Crystal, System, Functional, Remark, Result
pristine (0001) facet of β-phase Si3N4, "C atom (in C3H7O; bonded to H, O and 2 C) of reacted iPrOH (split into C3H7O (on Si) and H (on N)), coverage = 0.67/nm2", r²SCAN ΔSCF on r²SCAN+rVV10 geometries, "not checked against measurements; the surface is metastable, as it has a lower form; other products may be lower", "core-level C 1s binding-energy shift relative to C bonded to H, O and 2 C in gaseous iPrOH -0.70 eV; initial-state part of the C 1s shift (relative to C bonded to H, O and 2 C in gaseous iPrOH) 0.53 eV; final-state (screening) part of the C 1s shift (relative to C bonded to H, O and 2 C in gaseous iPrOH) -1.23 eV"
1 ML H(fcc)/Ru(0001), "C atom (bonded to 3 H and C; one of 3 alike) of intact adsorbed (3-aminopropyl)triethoxysilane, coverage = 0.63/nm2", r²SCAN ΔSCF on r²SCAN+rVV10 geometries, "not checked against measurements; at best metastable, as a reacted form is lower", "core-level C 1s binding-energy shift (relative to C bonded to 3 H and C in gaseous APTES, after adding the adsorbate-free surface's work function) -0.48 eV; initial-state part of the C 1s shift (relative to C bonded to 3 H and C in gaseous APTES, after adding the adsorbate-free surface's work function) 0.91 eV; final-state (screening) part of the C 1s shift (relative to C bonded to 3 H and C in gaseous APTES, after adding the adsorbate-free surface's work function) -1.39 eV"